Calculated properties

Q: What does DFT (r2SCAN) give for a regular Si-Si bond near the SiO2/strained-Si0.75Ge0.25(001) interface (lattice-matched in plane to Si) (1.5 Å into the Si0.75Ge0.25 from interface 1, total charge 0, reaction: Si-Si + HF → Si-F + H-Si) (remark: one path at one site in one model; only H's modes are counted; not checked against measurements)?
A: The zero-point correction to the forward barrier (with hydrogen) is -0.088 eV, the zero-point correction to the forward barrier (with deuterium) is -0.062 eV, the zero-point correction to the reverse barrier (with hydrogen) is -0.095 eV, the zero-point correction to the reverse barrier (with deuterium) is -0.067 eV, the zero-point correction to the reaction energy (with hydrogen) is 0.007 eV and the zero-point correction to the reaction energy (with deuterium) is 0.005 eV.

Task: estimate the TASK on r2SCAN geometries result for AlP (F-43m) with Ge on 6.25% of the P sites (1.5×10²¹ cm⁻³) (periodic array of neutral dopants, at the undoped r2SCAN lattice, no spin-orbit coupling) (remark: not checked against measurements; its carriers are neither clearly free nor bound; the valence band edge is ill-defined).
Answer: calculated mean energy of the Ge p level in the gap (above the valence band edge) 0.12 eV, calculated bottom of the Ge p level in the gap (above the valence band edge) -0.15 eV, calculated top of the Ge p level in the gap (above the valence band edge) 0.45 eV, filling of the Ge p level in the gap 87 % and share on Ge of the Ge p level in the gap 36 %

Q: What does r2SCAN+rVV10 give for Bi3 cluster adsorbed on clean ZrN(100) (lowest form found, unreacted with the surface) (remark: this method missed its lab check)?
A: The binding energy per atom against isolated adatoms (positive if bound) is -0.08 eV, the energy to detach one atom as an isolated adatom is 0.08 eV and the binding energy per atom against free atoms (positive if bound) is 2.91 eV.

Task: estimate the rev-vdW-DF2 result for a 3-layer stack of WSi2N4 in AbBcBbA CaAbAaC AcCbCcA stacking (sites lettered from the bottom, anions in capitals) (remark: not checked against measurements; this method probably binds layers somewhat too strongly).
Answer: interlayer binding energy (per interface) 24.84 meV/Å²

Q: What does r2SCAN on r2SCAN+rVV10 geometries give for a surface Zr atom (bonded to 6 O, and to S of the adsorbate; 1.1 Å below the adsorbate-free surface's top heavy atom) beside intact adsorbed H2S on bare monoclinic ZrO2(-111) (coverage 0.75 per nm²) (remark: at best metastable, as a reacted form is lower)?
A: The Bader charge of Zr (ground state) is 2.62 e and the Bader charge of Zr (with the core hole, counting its charge) is 2.64 e.

Q: What does rev-vdW-DF2 give for one B atom filling a single Ti vacancy 5.1 Å beneath the Si/Ti-terminated (210) facet of TiSi (axes b < c < a, B relaxes off the site)?
A: The height of B above the clean surface's top atoms is -4.24 Å, the displacement of B from the lattice site is 1.71 Å, the distance from B to the nearest Si is 2.07 Å, the distance from B to the nearest Ti is 2.23 Å, the Bader charge of B is -1.42 e and the largest displacement of a host atom is 0.28 Å.

Task: estimate the PBEsol on HSE06 geometries result for Tc incorporated on the Al sublattice in 2H-aluminum nitride (charge -2, spin 2, about Cs symmetry, nucleus: N with 3 Al at 1.81 to 1.82 Å and 1 Tc at 2.28 Å, 2.28 Å from the atom with the most spin, mean of 2 alike).
Answer: isotropic ¹⁴N hyperfine coupling a 3.51 MHz, axial ¹⁴N hyperfine coupling b (A∥ = a + 2b) -0.50 MHz, quadrupole coupling eQVzz/h of ¹⁴N -0.60 MHz and net spin on the atom (in its Voronoi cell) 0.128 electrons

Q: What does BEEF-vdW on rescaled rev-vdW-DF2 geometries give for a single Nb-for-Ir substitution 0.8 Å under the terminating Si plane of IrSi(011) (axes b < a < c) (remark: the same calculation in rev-vdW-DF2 missed its lab check on pure metals)?
A: The substitution energy (Nb taken from solid Nb, Ir returned to solid Ir) is 1.04 eV and the segregation energy (from the like site 3.5 Å deep, negative if this site is favored) is 0.25 eV.